Calculated properties

- single Zn adatom on α-cristobalite SiO2(101) with 2.4 OSiMe3 and 2.4 OH per nm², adsorption only, no surface reaction: r2SCAN+rVV10 (remark: this method missed its lab check; an atom lies within the surface) adsorption energy relative to the isolated gas-phase atom (positive = exothermic) 0.23 eV
- GaN, defect pair of a S dopant on a N site and a Fe dopant on a Ga site (S_N–Fe_Ga), charge 0, spin 2, about Cs symmetry, nucleus: S with 3 Ga at 2.23 to 2.24 Å and 1 Fe at 2.29 Å, part of the defect, 2.29 Å from the atom with the most spin: r2SCAN on HSE06 geometries (remark: the isotropic part lacks core polarization) isotropic ³³S hyperfine constant 13.3 MHz, ³³S anisotropic hf interaction constant b (A_parallel = a_iso + 2b) 1.22 MHz
- amorphous Ga-Zn oxide (Ga:Zn = 2:1), O vacancy (charge +2): r²SCAN (remark: not checked against measurements; a learned potential made the glass; without the cell's charged background, about 0.2 eV higher per unit of positive charge; with the core hole its sign may differ; some sites include a lasting rearrangement of the glass) O 1s core-level shift ΔEB in the initial-state approximation, averaged over all O within 4 Å of the defect and referenced to those atoms without the defect (mean value for 34 sites) 0.18 eV, minimum over 34 defect sites of the mean initial-state O 1s core-level binding-energy shift of O atoms within 4 Å of the defect, relative to the same atoms without the defect -0.19 eV, initial-state O 1s core-electron binding energy shift (ΔCEBE) from the same atoms in the defect-free host, averaged over O within 4 Å of the defect, maximum of 34 sites sampled 0.44 eV
- the aqueous equilibrium [Ru(C2H3O2)2(H2O)4]⁺ ⇌ [Ru(C2H3O2)2(OH)(H2O)3] + H⁺, ligand, in any protonation state: acetate: LC-ωPBE-D3(BJ)/SMD//B3LYP-D4 with no outer waters and a literature proton hydration energy (remark: the same calculation in ωB97M-V/SMD missed its lab check; the method's mean absolute error on like measurements is 4.1 log units) pKa (25 °C) 2.3